Within HSE06, tetragonal ordered Hf0.5Ti0.5NbGe in I4mm is found to have a density of electronic states g(E) within roughly 0.2 eV on either side of the Fermi level of 0.423 states/eV per atom.